Calculated properties

Compound	Symmetry	Functional	Result
Ag₆Se₂S	P4₂/mnm	r2SCAN meta-GGA	closest Ag–S contact distance 2.42 angstrom; closest Ag–Se contact distance 2.46 angstrom
YPt₂Au	P4/mmm	r2SCAN meta-GGA	4d-projected local density of states at the Fermi level per eV per yttrium atom 0.071; 5d-projected local density of states at the Fermi level per eV per platinum atom 0.090; 5d-projected local density of states at the Fermi level per eV per gold atom 0.12